{"compound": "InNa5O4", "space_group": "Pmmn", "method": "HISS", "computed band gap [eV]": 4.1}